r²SCAN gives Ti$_5$TaC$_6$ (C2/m) a states at the Fermi level of 0.18 per eV per atom.